DFT results

Crystal & Space group & System & observed & Method & Remark & Result \\
\hline
orthorhombic YSc$_2$O$_4$ (yttrium scandium oxide) & Cmcm, orthorhombic & substitutional P on the O site ($\mathrm{P_{O}}$) (next to 2 Sc and 2 Y), site fraction 1/24 & - & DFT (PBEsol) & - & near-Fermi-level density of states (DOS, window half-width ≈ 0.4 eV) 0.200 states/eV per atom \\
tetragonal intermetallic Rh$_3$Cu$_4$ & I4/mmm, tetragonal & - & - & MACE-MPA-0 (machine-learned potential) & - & average volume per atom 13.1 Å³ per atom \\
monoclinic Zr$_3$PTe$_{14}$ & Cm, monoclinic & intermediate pair configuration & - & HSE06+D3(BJ) & doubtful: it includes the strain energy of another functional's geometry & energy of the pair relative to the two isolated defects -0.095 eV \\
orthorhombic magnesium metasilicate perovskite & - & substitutional Co on the Mg site ($\mathrm{Co_{Mg}}$), site fraction 1/8 & undoped MgSiO3 (enstatite, Pbca): band gap = 8.8 eV (300 K, normal-incidence specular reflectance) & DFT (PBEsol) & doubtful & calculated largest spacing between adjacent energy levels near the Fermi level 1.854 eV \\
intermetallic TiRuRhZn & - & slab cut parallel to the (110) plane, thickness t ≈ 9 Å & - & vdW-DF-cx & - & electron work function 4.36 eV \\
tetragonal intermetallic TiIrCo$_6$ & P4/mmm, tetragonal & substitutional Ni on the Ir site ($\mathrm{Ni_{Ir}}$), site fraction 1/4 & - & DFT (PBEsol) & - & a-axis length 3.517 Å; cell parameter along the c axis 7.158 Å; doped-site bond distance d$_{avg}$, averaged over the 12 nearest neighbours 2.459 Å; relative change in mean atomic volume 0.254 % \\
rhombohedral germanium monophosphide & R3m, rhombohedral & freestanding sheet, 4-layer slab & - & r2SCAN meta-GGA & doubtful & valence band maximum below the vacuum level 4.91 eV \\
tetragonal intermetallic La$_2$Ag$_3$InAl$_4$ & P$\bar{4}$m2, tetragonal & neutral Ag vacancy ($\mathrm{V_{Ag}}$) (5-fold site), 30-atom simulation cell, with respect to the elemental phases & - & r2SCAN meta-GGA & - & defect formation enthalpy ΔH$_f$ 0.81 eV \\